Sn-for-Mo substitution in amorphous Mo₂C (averaged over sites) was studied in RPBE on r2SCAN geometries (remark: not checked against measurements; a learned potential made the glass; only 2 sites gave a value; sites were chosen for an easy hop of the host's atom), where its migration energy for exchange with a neighbouring Mo vacancy equals 0.51 eV. Within r²SCAN, Na on Mo's site in amorphous MoN (mean over sites) (remark: not checked against measurements; a learned potential made the glass; other atoms move most in some hops; some hops don't start from their lowest state; some hops end in hardly any well; only 2 sites gave a value; sites were chosen for an easy hop of the host's atom) is found to have a migration energy for exchange with a neighbouring Mo vacancy of 0.34 eV.